First-principles data

| formula | symmetry | functional | theoretical band gap [eV] |
|---|---|---|---|
| Pb5ZnSTe5 | P3m1 | PBE0 | 1.65 |
| SbGa3Se4Te2 | Cm | TASK | 1.39 |